r²SCAN run on Au5 Cu1 In2 (Pmm2, orthorhombic) finished: unit cell dimension a = 4.628 angstrom, b-axis lattice constant = 6.008 angstrom, unit-cell edge length c = 5.118 angstrom, crystallographic density Dx = 14.91 g/cm³, average nearest-neighbor distance = 2.847 angstrom, d_min(In–first shell) = 2.853 angstrom
r²SCAN run on Pt6AgAu (P4/mmm), +3% biaxial strain in the (001) plane finished: unit cell dimension a = 4.106 angstrom, unit-cell edge length c = 7.592 angstrom, crystallographic density Dx = 19.14 g/cm³, average nearest-neighbor distance = 2.793 angstrom, d_min(Pt–first shell) = 2.789 angstrom, largest Pt–ligand distance in the first coordination shell = 2.903 angstrom
HSE06+D3 run on alpha-N (Pa-3, cubic) (remark: doubtful: the pseudopotential, basis or grid may have caused an error) finished: unit cell dimension a = 5.546 angstrom, crystallographic density Dx = 1.091 g/cm³ [observed: a = 5.67 Å (cubic, molecular centres on fcc lattice, 20 K), density = 1.02 g/cm³ (α, cubic, X-ray)]
r²SCAN run on Co1 Mg1 Ni3 O8 (R-3m, rhombohedral) finished: unit cell dimension a = 5.569 angstrom, unit-cell edge length c = 14.53 angstrom, crystallographic density Dx = 4.944 g/cm³, average nearest-neighbor distance = 1.897 angstrom, d_min(Mg–first shell) = 2.125 angstrom, largest Mg–ligand distance in the first coordination shell = 2.125 angstrom
HSE run on tetragonal SrMoO4, under 16 GPa finished: unit cell dimension a = 5.195 angstrom, unit-cell edge length c = 11.20 angstrom, crystallographic density Dx = 5.438 g/cm³, average nearest-neighbor distance = 1.865 angstrom, d_min(O–first shell) = 1.750 angstrom, largest O–ligand distance in the first coordination shell = 1.750 angstrom [observed: SrMoO4 (H0_4 type, I41/a) at ambient pressure: a = 5.38, c = 11.98 Å; SrMoO4 (scheelite, I41/a) at ambient pressure: density = 4.662 g/cm³]
GGA-PBEsol run on Ni3 Se2 (Cmcm, orthorhombic) finished: unit cell dimension a = 3.413 angstrom, b-axis lattice constant = 11.31 angstrom, unit-cell edge length c = 6.957 angstrom, crystallographic density Dx = 8.261 g/cm³, average nearest-neighbor distance = 2.376 angstrom [observed: Ni3 Se2 (rhombohedral, R32): density = 7.2 g/cm³ (pycnometer)]
r²SCAN run on La3Li2Sn2 (Immm) finished: unit cell dimension a = 4.640 angstrom, b-axis lattice constant = 4.746 angstrom, unit-cell edge length c = 18.88 angstrom, crystallographic density Dx = 5.335 g/cm³, average nearest-neighbor distance = 2.929 angstrom, d_min(Sn–first shell) = 2.735 angstrom
r²SCAN run on As1 Bi2 Mg6 N1 (Fm-3m, cubic) finished: unit cell dimension a = 9.356 angstrom, crystallographic density Dx = 5.294 g/cm³, average nearest-neighbor distance = 2.404 angstrom